ordered Sr0.5Ca0.5SiN2 (space group I-4), wavelength: 1064 by crystal optics for second-harmonic generation (r2SCAN's bands, shifted to HSE06's gap) => birefringence at 1064 nm 0.048, shortest phase-matched second-harmonic wavelength 517 nm
Sr2H2(BH4)I (space group Pmm2), wavelength: 1064 by crystal optics for second-harmonic generation (r2SCAN's bands, shifted to HSE06's gap) => birefringence at 1064 nm 0.021, shortest phase-matched second-harmonic wavelength 938 nm
RbMoO3F (space group Cm), wavelength: 1064 by crystal optics for second-harmonic generation (r2SCAN's bands, shifted to HSE06's gap) => birefringence at 1064 nm 0.309, shortest phase-matched second-harmonic wavelength 369 nm
GaSbO4 (space group Pnc2), wavelength: 1064 by crystal optics for second-harmonic generation (r2SCAN's bands, shifted to HSE06's gap) => birefringence at 1064 nm 0.025, shortest phase-matched second-harmonic wavelength 701 nm
TlBrO3 (space group R3m), wavelength: 1064 by crystal optics for second-harmonic generation (r2SCAN's bands, shifted to HSE06's gap) => birefringence at 1064 nm 0.154, shortest phase-matched second-harmonic wavelength 287 nm
GaAsO4 (space group C2221), wavelength: 1064 by crystal optics for second-harmonic generation (r2SCAN's bands, shifted to HSE06's gap) => birefringence at 1064 nm 0.005
PbCO3 (space group R3m), wavelength: 1064 by crystal optics for second-harmonic generation (r2SCAN's bands, shifted to HSE06's gap) => birefringence at 1064 nm 0.271, shortest phase-matched second-harmonic wavelength 258 nm [experiment: PbCO3 (cerussite, Pnma): size of the birefringence = 0.275 (at 589 nm)]
RbK2(SeO3)F (space group Cm), wavelength: 1064 by crystal optics for second-harmonic generation (r2SCAN's bands, shifted to HSE06's gap) => birefringence at 1064 nm 0.043, shortest phase-matched second-harmonic wavelength 311 nm
antifluorite Mg2Ge (space group Fm-3m) by an independent-particle absorption spectrum (r2SCAN, shifted to G0W0's gap) (remark: on G0W0's gap) => birefringence at 1064 nm 0.000, real refractive index (1064 nm) 3.74 [experiment: refractive index = 3.9 (at 550 nm, approximate value)]
KNaAgPS4 (space group I-4), wavelength: 1064 by crystal optics for second-harmonic generation (r2SCAN's bands, shifted to HSE06's gap) => birefringence at 1064 nm 0.062, shortest phase-matched second-harmonic wavelength 563 nm
Ca2MgSi3N6 (space group P1), wavelength: 1064 by crystal optics for second-harmonic generation (PBE's bands, shifted to HSE06's gap) => birefringence at 1064 nm 0.034, shortest phase-matched second-harmonic wavelength 635 nm
ordered Ga0.5Al0.5N (space group P3m1), wavelength: 1064 by crystal optics for second-harmonic generation (r2SCAN+rVV10's bands, shifted to HSE06's gap) => birefringence at 1064 nm 0.030, shortest phase-matched second-harmonic wavelength 672 nm
CaMgSi2N4 (space group I-4), wavelength: 1064 by crystal optics for second-harmonic generation (r2SCAN's bands, shifted to HSE06's gap) => birefringence at 1064 nm 0.023
Sr2ZnWN4 (space group I-4), wavelength: 1064 by crystal optics for second-harmonic generation (r2SCAN's bands, shifted to HSE06's gap) => birefringence at 1064 nm 0.110, shortest phase-matched second-harmonic wavelength 491 nm